With PBEsol, we obtain for Zr3ZnIn2 (space group P4/mmm) a stiffness matrix element C33 of 151.4 GPa, a stiffness matrix element C44 of 80.49 GPa, a Poisson's ratio (Voigt–Reuss–Hill average) of 0.293, a longitudinal acoustic velocity (polycrystalline average) of 4.721 km s⁻¹, a transverse wave speed c_T in a polycrystalline solid of 2.553 km s⁻¹ and a θ_D from elastic constants of 312.3 K. Calculations on Sc2TiSnN (space group P4/mmm) with PBEsol yield a stiffness matrix element C33 of 279.4 GPa, a stiffness matrix element C44 of 77.22 GPa and a Poisson's ratio (Voigt–Reuss–Hill average) of 0.258. Calculations on Cu₃Al₄ intermetallic (space group R3m, rhombohedral) with PBEsol yield a stiffness matrix element C33 of 184.0 GPa, a stiffness matrix element C44 of 48.19 GPa, a Poisson's ratio (Voigt–Reuss–Hill average) of 0.330, a longitudinal acoustic velocity (polycrystalline average) of 5.711 km s⁻¹, a transverse wave speed c_T in a polycrystalline solid of 2.879 km s⁻¹ and a θ_D from elastic constants of 400.6 K. Calculations on Ba2PdSn6 (space group P-3m1) with PBEsol yield a stiffness matrix element C33 of 91.85 GPa, a stiffness matrix element C44 of 27.55 GPa, a Poisson's ratio (Voigt–Reuss–Hill average) of 0.258, a longitudinal acoustic velocity (polycrystalline average) of 3.266 km s⁻¹, a transverse wave speed c_T in a polycrystalline solid of 1.867 km s⁻¹ and a θ_D from elastic constants of 204.5 K. With PBEsol, we obtain for NbNi₃ intermetallic (space group R3̄m, rhombohedral) a stiffness matrix element C33 of 372.8 GPa, a stiffness matrix element C44 of 70.59 GPa, a Poisson's ratio (Voigt–Reuss–Hill average) of 0.327, a longitudinal acoustic velocity (polycrystalline average) of 6.152 km s⁻¹, a transverse wave speed c_T in a polycrystalline solid of 3.119 km s⁻¹ and a θ_D from elastic constants of 455.6 K. Calculations on RhPtNi2Ge2 (space group P4mm) with PBEsol yield a stiffness matrix element C33 of 346.5 GPa, a stiffness matrix element C44 of 54.47 GPa and a Poisson's ratio (Voigt–Reuss–Hill average) of 0.374. Calculations on Sc₄Au₃Sn intermetallic (space group R3̄m, rhombohedral) with PBEsol yield a stiffness matrix element C33 of 159.4 GPa, a stiffness matrix element C44 of 27.55 GPa, a Poisson's ratio (Voigt–Reuss–Hill average) of 0.397, a longitudinal acoustic velocity (polycrystalline average) of 3.759 km s⁻¹, a transverse wave speed c_T in a polycrystalline solid of 1.553 km s⁻¹ and a θ_D from elastic constants of 193.9 K. Calculations on WPd₉Zn₂ intermetallic (space group P4/mmm, tetragonal) with HSE06 yield a stiffness matrix element C33 of 216.8 GPa, a stiffness matrix element C44 of 88.73 GPa and a Poisson's ratio (Voigt–Reuss–Hill average) of 0.322. Calculations on Cr₄ZnC₂P (space group P6̄m2, hexagonal) with PBEsol yield a stiffness matrix element C33 of 351.6 GPa, a stiffness matrix element C44 of 129.3 GPa, a Poisson's ratio (Voigt–Reuss–Hill average) of 0.261, a longitudinal acoustic velocity (polycrystalline average) of 7.553 km s⁻¹, a transverse wave speed c_T in a polycrystalline solid of 4.295 km s⁻¹ and a θ_D from elastic constants of 650.6 K. Calculations on Zr₃Co₂PdAl₃ intermetallic (space group P6̄2m, hexagonal) with PBEsol yield a stiffness matrix element C33 of 182.9 GPa, a stiffness matrix element C44 of 92.06 GPa, a Poisson's ratio (Voigt–Reuss–Hill average) of 0.316, a longitudinal acoustic velocity (polycrystalline average) of 5.971 km s⁻¹, a transverse wave speed c_T in a polycrystalline solid of 3.096 km s⁻¹ and a θ_D from elastic constants of 409.5 K. Calculations on RhPt₃Cu₁₂ intermetallic (space group P4/mmm, tetragonal) with HSE06 yield a stiffness matrix element C33 of 200.6 GPa, a stiffness matrix element C44 of 73.40 GPa and a Poisson's ratio (Voigt–Reuss–Hill average) of 0.361. With r2SCAN, we obtain for BaSrAg8Zn2 (space group P-6m2) a stiffness matrix element C33 of 112.3 GPa, a stiffness matrix element C44 of 20.88 GPa, a mixing energy relative to SrAg₄Zn and BaAg₄Zn in the P6̄m2 structure of 0.283 meV per atom, a Poisson's ratio (Voigt–Reuss–Hill average) of 0.341, a longitudinal acoustic velocity (polycrystalline average) of 3.526 km s⁻¹ and a transverse wave speed c_T in a polycrystalline solid of 1.732 km s⁻¹. Calculations on MgHf₂Ni₄Al intermetallic (space group P3̄m1, trigonal) with PBEsol yield a stiffness matrix element C33 of 235.9 GPa, a stiffness matrix element C44 of 59.70 GPa, a Poisson's ratio (Voigt–Reuss–Hill average) of 0.322, a longitudinal acoustic velocity (polycrystalline average) of 5.014 km s⁻¹, a transverse wave speed c_T in a polycrystalline solid of 2.567 km s⁻¹ and a θ_D from elastic constants of 351.7 K. Calculations on Ti₇Sn₄ intermetallic (space group R3̄m, rhombohedral) with PBEsol yield a stiffness matrix element C33 of 256.0 GPa, a stiffness matrix element C44 of 32.27 GPa, a Poisson's ratio (Voigt–Reuss–Hill average) of 0.356, a longitudinal acoustic velocity (polycrystalline average) of 4.987 km s⁻¹, a transverse wave speed c_T in a polycrystalline solid of 2.355 km s⁻¹ and a θ_D from elastic constants of 298.8 K. With PBEsol, we obtain for Sc3Ru2Cu (space group P4/mmm) a stiffness matrix element C33 of 181.0 GPa, a stiffness matrix element C44 of 50.59 GPa, a Poisson's ratio (Voigt–Reuss–Hill average) of 0.313, a longitudinal acoustic velocity (polycrystalline average) of 5.455 km s⁻¹, a transverse wave speed c_T in a polycrystalline solid of 2.844 km s⁻¹ and a θ_D from elastic constants of 375.0 K. With PBEsol, we obtain for AgCu7 (space group P4/mmm) a stiffness matrix element C33 of 185.2 GPa, a stiffness matrix element C44 of 87.64 GPa, a Poisson's ratio (Voigt–Reuss–Hill average) of 0.340, a longitudinal acoustic velocity (polycrystalline average) of 4.973 km s⁻¹, a transverse wave speed c_T in a polycrystalline solid of 2.450 km s⁻¹ and a θ_D from elastic constants of 357.4 K. With PBEsol, we obtain for CrNi₅Zn₄ intermetallic (space group P4/mmm, tetragonal) a stiffness matrix element C33 of 232.4 GPa, a stiffness matrix element C44 of 123.0 GPa, a Poisson's ratio (Voigt–Reuss–Hill average) of 0.312, a longitudinal acoustic velocity (polycrystalline average) of 5.742 km s⁻¹, a transverse wave speed c_T in a polycrystalline solid of 2.999 km s⁻¹ and a θ_D from elastic constants of 445.0 K. Calculations on Sc₃CuAl₂ intermetallic (space group P4/mmm, tetragonal) with HSE06 yield a stiffness matrix element C33 of 110.7 GPa, a stiffness matrix element C44 of 81.48 GPa, a Poisson's ratio (Voigt–Reuss–Hill average) of 0.240, a longitudinal acoustic velocity (polycrystalline average) of 6.425 km s⁻¹, a transverse wave speed c_T in a polycrystalline solid of 3.757 km s⁻¹ and a θ_D from elastic constants of 466.9 K. With PBEsol, we obtain for Sc₆PtSe₂ (scandium platinum selenide) (space group P6̄2m, hexagonal) a stiffness matrix element C33 of 127.7 GPa, a stiffness matrix element C44 of 61.88 GPa, a Poisson's ratio (Voigt–Reuss–Hill average) of 0.305, a longitudinal acoustic velocity (polycrystalline average) of 4.883 km s⁻¹, a transverse wave speed c_T in a polycrystalline solid of 2.584 km s⁻¹ and a θ_D from elastic constants of 319.4 K. Calculations on HfTi3C2N2 (space group R3m) with PBEsol yield a stiffness matrix element C33 of 508.4 GPa, a stiffness matrix element C44 of 207.3 GPa, a Poisson's ratio (Voigt–Reuss–Hill average) of 0.210, a longitudinal acoustic velocity (polycrystalline average) of 8.370 km s⁻¹, a transverse wave speed c_T in a polycrystalline solid of 5.069 km s⁻¹ and a θ_D from elastic constants of 769.6 K. Calculations on Pd₃AgCu₂ intermetallic (space group P3̄m1, trigonal) with PBEsol yield a stiffness matrix element C33 of 291.0 GPa, a stiffness matrix element C44 of 51.28 GPa, a Poisson's ratio (Voigt–Reuss–Hill average) of 0.338, a longitudinal acoustic velocity (polycrystalline average) of 4.866 km s⁻¹, a transverse wave speed c_T in a polycrystalline solid of 2.406 km s⁻¹ and a θ_D from elastic constants of 334.4 K. Calculations on Zr₄CN (space group I4₁md, tetragonal) with PBEsol yield a stiffness matrix element C33 of 335.5 GPa, a stiffness matrix element C44 of 104.3 GPa, a Poisson's ratio (Voigt–Reuss–Hill average) of 0.277, a longitudinal acoustic velocity (polycrystalline average) of 6.680 km s⁻¹, a transverse wave speed c_T in a polycrystalline solid of 3.711 km s⁻¹ and a θ_D from elastic constants of 486.4 K. Calculations on Rh4Pt5 (space group I4/mmm) with PBEsol yield a stiffness matrix element C33 of 415.3 GPa, a stiffness matrix element C44 of 143.8 GPa, a Poisson's ratio (Voigt–Reuss–Hill average) of 0.319, a longitudinal acoustic velocity (polycrystalline average) of 5.039 km s⁻¹, a transverse wave speed c_T in a polycrystalline solid of 2.601 km s⁻¹ and a θ_D from elastic constants of 356.8 K. Calculations on Ti₃W₃Al₂C₄ (titanium tungsten aluminum carbide) (space group P3m1, trigonal) with PBEsol yield a stiffness matrix element C33 of 359.3 GPa, a stiffness matrix element C44 of 148.3 GPa and a Poisson's ratio (Voigt–Reuss–Hill average) of 0.234. Calculations on CsKMg2Sb2 (space group P4mm) with PBEsol yield a stiffness matrix element C33 of 22.55 GPa, a stiffness matrix element C44 of 7.78 GPa, a Poisson's ratio (Voigt–Reuss–Hill average) of 0.244, a longitudinal acoustic velocity (polycrystalline average) of 3.051 km s⁻¹, a transverse wave speed c_T in a polycrystalline solid of 1.776 km s⁻¹ and a θ_D from elastic constants of 181.4 K. With HSE03, we obtain for Sr₄BiP₂ (strontium bismuth phosphide) (space group I4̄2d, tetragonal) a stiffness matrix element C33 of 79.82 GPa, a stiffness matrix element C44 of 9.49 GPa and a Poisson's ratio (Voigt–Reuss–Hill average) of 0.340. Calculations on Ba2PtCu (space group R3m) with PBEsol yield a stiffness matrix element C33 of 21.16 GPa, a stiffness matrix element C44 of 2.52 GPa, a Poisson's ratio (Voigt–Reuss–Hill average) of 0.334, a longitudinal acoustic velocity (polycrystalline average) of 2.165 km s⁻¹, a transverse wave speed c_T in a polycrystalline solid of 1.081 km s⁻¹ and a θ_D from elastic constants of 110.5 K. With optB88-vdW, we obtain for Ca2RhN2 (space group I4/mmm) a stiffness matrix element C33 of 235.7 GPa, a stiffness matrix element C44 of 44.72 GPa, a Poisson's ratio (Voigt–Reuss–Hill average) of 0.275, a longitudinal acoustic velocity (polycrystalline average) of 5.919 km s⁻¹, a transverse wave speed c_T in a polycrystalline solid of 3.300 km s⁻¹ and a θ_D from elastic constants of 434.5 K. With rVV10, we obtain for Nb2Mo2O11 (space group R-3m) a stiffness matrix element C33 of 34.64 GPa, a stiffness matrix element C44 of 21.38 GPa and a Poisson's ratio (Voigt–Reuss–Hill average) of 0.271. With PBEsol, we obtain for KInSbH (space group R3m) a stiffness matrix element C33 of 32.77 GPa, a stiffness matrix element C44 of 7.61 GPa, a Poisson's ratio (Voigt–Reuss–Hill average) of 0.273, a longitudinal acoustic velocity (polycrystalline average) of 3.122 km s⁻¹, a transverse wave speed c_T in a polycrystalline solid of 1.745 km s⁻¹ and a θ_D from elastic constants of 189.7 K. With r2SCAN, we obtain for Au₃AgSn₃ intermetallic (space group R3̄, rhombohedral) a stiffness matrix element C33 of 101.3 GPa, a stiffness matrix element C44 of 6.75 GPa, a Poisson's ratio (Voigt–Reuss–Hill average) of 0.419, a longitudinal acoustic velocity (polycrystalline average) of 2.751 km s⁻¹, a transverse wave speed c_T in a polycrystalline solid of 1.029 km s⁻¹ and a θ_D from elastic constants of 121.2 K. With PBEsol, we obtain for Nb₄BSi (space group P4/mcc, tetragonal) a stiffness matrix element C33 of 349.7 GPa, a stiffness matrix element C44 of 151.4 GPa, a Poisson's ratio (Voigt–Reuss–Hill average) of 0.247, a longitudinal acoustic velocity (polycrystalline average) of 7.149 km s⁻¹, a transverse wave speed c_T in a polycrystalline solid of 4.145 km s⁻¹ and a θ_D from elastic constants of 559.2 K.